Calculated properties

Formula & Symmetry & Theory & Result \\
\hline
C16H8F4N2 & C2/c, #15 & r2SCAN+rVV10 & nearest-neighbour bond length d(C–H) 1.08 Å; nearest-neighbour bond length d(C–F) 1.34 Å; nearest-neighbour bond length d(C–N) 1.34 Å; shortest C–C distance 1.38 Å \\
CeK2Se3 & C2/m, #12 & r2SCAN+rVV10 & nearest-neighbour bond length d(Ce–Se) 2.87 Å; nearest-neighbour bond length d(K–Se) 3.15 Å \\
CoCrFe2 & P4/mmm, #123 & r2SCAN meta-GGA & nearest-neighbour bond length d(Cr–Fe) 2.54 Å; nearest-neighbour bond length d(Fe–Co) 2.54 Å \\
LaY2Mg3Ir3 & Amm2 & r2SCAN meta-GGA & nearest-neighbour bond length d(Mg–Ir) 2.66 Å; nearest-neighbour bond length d(Y–Ir) 2.96 Å; nearest-neighbour bond length d(La–Ir) 3.03 Å \\
Cl5LiPuTl & C2/c, #15 & r2SCAN+U & nearest-neighbour bond length d(Li–Cl) 2.37 Å; nearest-neighbour bond length d(Pu–Cl) 2.72 Å; nearest-neighbour bond length d(Tl–Cl) 3.19 Å \\
AsLa4N2Sb2 & C2/m, #12 & r2SCAN+rVV10 & nearest-neighbour bond length d(La–N) 2.25 Å; shortest Sb–Sb distance 2.77 Å; nearest-neighbour bond length d(La–As) 3.00 Å \\
Na4CaFe4(PO4)6 & C2 & r2SCAN+U & nearest-neighbour bond length d(P–O) 1.50 Å; nearest-neighbour bond length d(Fe–O) 1.95 Å; nearest-neighbour bond length d(Na–O) 2.24 Å; nearest-neighbour bond length d(Ca–O) 2.31 Å \\
CaCo2Ga2 & I4/mmm & r2SCAN meta-GGA & nearest-neighbour bond length d(Co–Ga) 2.34 Å; nearest-neighbour bond length d(Ca–Co) 3.21 Å \\
antimony telluride & C2/m, #12 & r2SCAN+rVV10 & nearest-neighbour bond length d(Sb–Te) 2.85 Å \\
Ti2FeNi & P4/mmm & r2SCAN meta-GGA & nearest-neighbour bond length d(Ti–Fe) 2.59 Å; nearest-neighbour bond length d(Ti–Ni) 2.59 Å \\
Cs3GeSe3 & C2/m & r2SCAN+rVV10 & nearest-neighbour bond length d(Ge–Se) 2.38 Å; nearest-neighbour bond length d(Cs–Se) 3.54 Å \\
AgBiS4Sb & Imma, #74 & r2SCAN+rVV10 & nearest-neighbour bond length d(Ag–S) 2.50 Å; nearest-neighbour bond length d(Sb–S) 2.62 Å; nearest-neighbour bond length d(Bi–S) 2.80 Å \\